DFT results

Within r2SCAN+rVV10, a free-standing (010) slab of monoclinic (P21/c) ZrO₂ with 6 cation layers (biaxial strain ε = -3%, bare surfaces) (remark: not checked against measurements; the k-mesh can miss a band edge) is found to have an E_vac − E_VBM averaged over both surfaces of 8.33 eV, an electron affinity E_vac − EC (avg. of both sides) of 4.36 eV and a computed energy gap (counting any surface states) of 3.97 eV.